DFT results

InAl2NSb2 (Cm) / r2SCAN / average first-shell bond length around the Al site: 1.818 Å
silver antimony sulfide (AgSbS2) (P4mm, no. 99) / PBEsol / lowest optical phonon frequency at Γ (imaginary shown as negative): 12.73 cm^-1
SnPtNi6 (P4/mmm, no. 123) / SOGGA / reflectance at 589 nm: 68.06 % / optical constant n at 589 nm: 2.164 / extinction coefficient k at 589 nm: 4.134 / optical constant n at 193 nm: 1.423 / extinction coefficient k at 193 nm: 1.978
germane (GeH4) (I-43m, no. 217), under 1 GPa / LDA / directionally averaged hole effective mass (harmonic mean): 0.691 m_0
Ruddlesden–Popper Sr3V2O7, +3.6% axial strain along [100] at fixed cross-section / CHGNet 0.3.0 (machine-learned potential) / elastic strain energy: 6.582 meV atom⁻¹ / uniaxial tensile stress (negative in compression): 4.371 GPa
Zr3TiSb4 (P-3m1) / r2SCAN / DOS within ~0.4 eV of E_F: 0.563 states/eV per atom / E − E(P3m1 ordering): 2.606 meV atom⁻¹
Rb2GeBr3Cl2I (P1, no. 1) / PBEsol / formation energy per atom: -1.28 eV per atom
TaTi3V6W2 (R-3m), R-3m order with 12% unlike pairs / r2SCAN / ρ: 8.996 g/cc / mean NN distance: 2.669 Å / unit-cell parameter a: 5.080 Å / c: 49.45 Å
SrYMg4Pt2 (Amm2), -2% uniaxial strain along [100] / MACE-MPA-0 (machine-learned potential) / average volume per atom: 23.1 Å^3/atom
C4H9PO4S (Pc, no. 7), under uniaxial strain of +3% in the [001] direction / rVV10 / directionally averaged hole effective mass (harmonic mean): 1.903 m_0 / elastic strain energy: 0.313 meV atom⁻¹ / uniaxial tensile stress (negative in compression): 0.382 GPa
RuCo2Ni2Si10 (R3m, no. 160), under 3 GPa / r2SCAN / change in cell volume: -1.550 %
C14H4S12 (P-1, no. 2), under 6 GPa / r²SCAN+D3(BJ) (remark: without LO-TO splitting) / highest-frequency Γ mode without LO–TO splitting: 3201 cm^-1
NbMoRuCu (F-43m, no. 216) / PET-OMat-S (machine-learned potential) (remark: without LO-TO splitting) / highest-frequency Γ mode without LO–TO splitting: 194 cm^-1
Sc5Pt4In (P4/mmm, no. 123) / vdW-DF (remark: doubtful: it includes the strain energy of another functional's geometry) / formation energy per atom: -1.12 eV per atom
Ga3BiTe2 (I4/mmm) / PBEsol / DOS within ~0.2 eV of E_F: 0.358 states/eV per atom
ordered Ba0.5Sr0.5Zr0.5Ti0.5O3 (F-43m, no. 216), under uniaxial strain of +1.5% in the [001] direction / r2SCAN / average volume per atom: 13.5 Å^3/atom